DD-PBE0 on HSE06 geometries run on 4H-carborundum, Al(Si)-Sc(Si) complex, 4H polytype, charge -1, spin 1/2, on the hexagonal site of Si and the quasi-cubic site of Si, about Cs symmetry, nucleus: C with 2 Si at 1.83 Å, 1 Al at 1.99 Å and 1 Sc at 2.14 Å, with the most spin finished: isotropic ¹³C hyperfine coupling a = 48.3 MHz, axial ¹³C hyperfine coupling b (A∥ = a + 2b) = 53.0 MHz, net spin on the atom (in its Voronoi cell) = 0.561 electrons